Calculated properties

With r2SCAN+SOC, we obtain for the (11-20) surface of Ca2RaAs2 (P-3m1) (12.2 Å thick) (remark: doubtful: it includes the strain energy of another functional's geometry) a γ_surf of 0.74 J/m2.
Calculations on a neutral O interstitial (O_i) in Al3PtY3Ge2 (P-62m) (27-atom simulation cell, with respect to the elemental phases) with MS1 (remark: doubtful: it includes the strain energy of another functional's geometry) yield a formation enthalpy of -2.98 eV.
Calculations on the neutral In self-interstitial (In_i) in InNi2CoSb (P-6m2) (30-atom simulation cell, with respect to the elemental phases) with PBEsol yield a formation enthalpy of 0.03 eV.
Calculations on PbTe2 (I4/mcm) with mBEEF yield a DOS within ~0.4 eV of EF of 0.123 states/eV per atom.